Simulation summary

[r2SCAN meta-GGA] RuCu2AlSi in P4/mmm: magnetic moment per atom = 0.00 μ_B/atom
[r2SCAN meta-GGA] NaSrAg4 in F-43m: magnetic moment per atom = 0.00 μ_B/atom
[r2SCAN+rVV10] caustic potash in Cmc21: formation enthalpy = -1.48 eV per atom [experiment: KOH (P21/m): formation enthalpy -425.85 kJ/mol (298 K)]
[r2SCAN, averaged at 300 K] double perovskite barium yttrium niobate: direction-averaged hole mass = 2.19 m₀